Calculated properties

We ran DFT (r2SCAN) on Bi₂(SO₄)₃(011̄2) in R3̄ (O-terminated, with O, O, O and 2 S beneath, from the bulk band edges) and found that its electron affinity is 2.90 eV. When Rb₄B₉S₉(010) in P1̄ (Rb₃S-terminated, with S beneath, from the bulk band edges) is calculated with DFT (r2SCAN), the electron affinity is 1.36 eV.